compound, space group, case, theory, remark, result, lab value
TiPtIn, No. 194, -, LAK, -, volume 18.1 Å³/atom, -
NbVInC, P-3m1, -, HSE06 hybrid DFT, -, density of states within about 0.2 eV of the Fermi level 0.433 states/eV per atom; shear modulus (Hill average) 110.0 GPa; Young's modulus (Hill average) 269.7 GPa; elastic constant C11 311.5 GPa; elastic constant C12 87.24 GPa; elastic constant C13 97.11 GPa, -
MnNi3S4, No. 215, -, vdW-DF-C09, -, Poisson's ratio (Hill average) 0.333; longitudinal speed of sound in a polycrystal 4.923 km/s; transverse speed of sound in a polycrystal 2.465 km/s; elastic Debye temperature 324.9 K, -
ScWMo4, No. 12, "uniaxial [001] strain of +2%, laterally clamped", r2SCAN meta-GGA, -, mean distance to the nearest neighbour 2.729 Å; shortest distance from W to its first shell of neighbours 2.792 Å; longest distance from W to its first shell of neighbours 2.795 Å, -
CaLaIrAu, Amm2, -, DFT (PBEsol), -, density of states within about 0.2 eV of the Fermi level 0.499 states/eV per atom; mean Fermi velocity 4.568 10⁵ m/s, -
Co2Cu5Al, No. 166, -, EAM (force field), -, shear modulus (Hill average) 36.20 GPa; Young's modulus (Hill average) 96.86 GPa; elastic constant C11 166.8 GPa; elastic constant C12 73.69 GPa; elastic constant C13 53.09 GPa; elastic constant C33 204.3 GPa, -
TlKIn2O2, No. 8, -, r2SCAN meta-GGA, -, lattice constant a 12.63 Å; lattice constant b 3.446 Å; lattice constant c 6.464 Å; density 6.184 g/cm³; mean distance to the nearest neighbour 2.414 Å; β of the conventional cell 105.3 °, -
RuNi6Pd2, No. 71, -, DFT (PBEsol), doubtful, density of states within about 0.2 eV of the Fermi level 1.448 states/eV per atom; largest spin moment on one atom 1.035 μB, -
Ir3SiO8, Immm, -, HSE06 hybrid DFT, -, energy of formation -1.18 eV/atom, -
C3H5N3O8, No. 36, -, HSE06+D3(BJ), doubtful, hole mass (harmonic mean over directions) 4.571 m_e, -
TiPd5Si, No. 123, -, LDA+SOC, -, density of states within about 0.2 eV of the Fermi level 0.469 states/eV per atom, -
KSbBr4, No. 12, -, TASK, -, hole mass (harmonic mean over directions) 1.094 m_e, -
rutile MgF2, P42/mnm, "+3% biaxial strain in the (110) plane, other dimensions held", DFT (PBEsol), -, "energy relative to the unstrained cell 14.81 meV/atom; mean in-plane stress, positive in tension 6.688 GPa", -
V3IrN, Pm-3m, -, MACE-MPA-0 (machine-learned potential), -, lowest optical phonon at the zone centre (negative if imaginary) 100.2 cm⁻¹, -
Fe2PtNi5, No. 65, "(001) biaxial strain, ε = +1%", DFT (PBEsol), -, net moment 1.18 μB/atom, -
SrCu2O2, No. 141, -, DFT (PBEsol), -, volume 14.4 Å³/atom, -
C9H9NO2, No. 2, "(001) in-plane biaxial strain of +2.4%, no out-of-plane cell relaxation", HSE06+D3, -, "calculated smallest direct gap 4.170 eV; energy relative to the unstrained cell 0.336 meV/atom; mean in-plane stress, positive in tension 0.613 GPa", -
Au3Cu2, No. 164, uniaxial strain ε = +3.6% along [11-20], MS2, -, density of states within about 0.2 eV of the Fermi level 0.306 states/eV per atom, -
Ag3Ni, No. 123, -, PET-OMat-S (machine-learned potential), -, volume 15.9 Å³/atom, -
Ir7Mn2, No. 162, -, DFT (PBEsol), not the ground state, volume 13.4 Å³/atom, -
InGa5Te3Se3, Cm, "+1% biaxial strain in the (001) plane, other dimensions held", HSE06+D3(BJ), -, calculated smallest direct gap 1.668 eV, -
PdMoO4, P2/c, -, optB88-vdW, doubtful: it includes the strain energy of another functional's geometry, energy of formation -1.59 eV/atom, -
B2AsSb, No. 160, -, rev-vdW-DF2, -, calculated band gap 0.66 eV, -
LiBrF6, R-3m, -, EV93, -, hole mass (harmonic mean over directions) 4.008 m_e, -
CaB2Se4, No. 87, -, PET-OMAD-S (machine-learned potential), -, bulk modulus 29 GPa, -
MgSiO3 post-perovskite, Cmcm, at 1.5 GPa, HSE06 hybrid DFT, -, calculated band gap 7.19 eV, "MgSiO3 (enstatite, Pbca) at ambient pressure: band gap 8.8 eV (300 K, normal-incidence specular reflectance)"
Cu2CdGeSe4, No. 39, -, DFT (PBEsol), -, energy relative to the I-42m order 16.63 meV/atom, -
Ta6PdGa, No. 200, -, PBEsol+DMFT, -, largest lasting moment of a d shell in the paramagnet 0.043 μB; largest instantaneous moment of a d shell 0.911 μB; mass enhancement of the quasiparticles 1.004, -
Zr2TiCo3Cu6, No. 69, "(001) biaxial strain, ε = +1.6%", optB88-vdW, -, density of states within about 0.4 eV of the Fermi level 0.374 states/eV per atom, -
Mg3N2, P-3m1, -1.5% biaxial strain in the (11-20) plane, MACE-MPA-0 (machine-learned potential), -, "energy relative to the unstrained cell 3.434 meV/atom; mean in-plane stress, positive in tension -3.213 GPa", -
Ti5Ru4Al, P4/mmm, -, HSE06 hybrid DFT, -, volume 14.5 Å³/atom, -
Cs2MoI6, No. 164, -, HSE06 hybrid DFT, -, net moment 0.22 μB/atom, -